orthorhombic CaRhZn intermetallic (Imma, orthorhombic) / DFT (r2SCAN) / imaginary part of the dielectric constant due to interband transitions at 3 eV 10 / imaginary part of the dielectric constant due to interband transitions at 5 eV 4.3